Calculated properties

The (Nb_Hf–Sr_Hf) defect complex in m-hafnium(IV) oxide (charge -1, atom: Sr with 7 O at 2.28 to 2.47 Å, part of the defect) was studied in HSE06 ΔSCF on r2SCAN geometries (remark: such values missed their lab check, which had only other elements), where its Sr 3d BE shift referenced to the strontium-on-hafnium defect with charge -2 equals 0.38 eV.